DFT (PBEsol) run on HfZrSi2O8 (I-4m2), neutral O vacancy (site 2 of 2), 36-atom cell, from the pure elements finished: defect formation energy = 5.74 eV
DFT-LDA run on AlIn3GaP3As2 (Pm) (remark: doubtful: it includes the strain energy of another functional's geometry) finished: energy of mixing from In4GaP3As2 and Al4GaP3As2 in the R3m structure = 5.836 meV/atom
MACE-MPA-0 (machine-learned potential) run on Hf3Sb2S3 (P-62m), (10-10) surface, 12.5 Å film finished: surface energy = 1.18 J/m2
HSE06@PBE run on wurtzite AlP (10-10) (P63mc), film thickness 6.7 Å finished: ionization energy = 6.24 eV